First-principles data

Compound & Symmetry & Case & Method & Remark & Surface energy γ [J m-2] \\
\hline
Bi$_2$Ba$_3$O & Cmcm, orthorhombic & (151) slab & r2SCAN+rVV10 & perhaps lowered by a distortion & 0.57 \\